Calculated properties

Crystal  Symmetry  measured  Functional  Calculated electronic band gap [eV]
monoclinic SiO2  C2/m  SiO2 (quartz, P3121): band gap 9.0 eV (approximate)  HSE06  7.3
La2CoAuN  P4/mmm  -  r2SCAN  0.0
tetragonal K2WOCl5  I4mm  -  HSE06  2.7
cubic Tl2Ge2O7  Fd-3m  -  HSE06  1.3
Pd2Au2Zn  I4/mmm  -  HSE06  0.0
NaSbSe2  C2/c  NaSbSe2 (Fm-3m): band gap 1.3 eV (298 K, approximate)  HSE06  0.8
trigonal GdAg2InO4  P-3m1  -  HSE06  2.0
orthorhombic ScCo2GaC  Cmcm  -  r2SCAN  0.0
orthorhombic LiHfSbS4  Imma  -  HSE06  1.2
triclinic BaFe2(P2O7)2  P-1  -  HSE06  4.2
monoclinic C11H11ClO3  P2_1  -  HSE06  3.1
monoclinic AuAlSe2  P2_1/m  -  r²SCAN+rVV10  0.0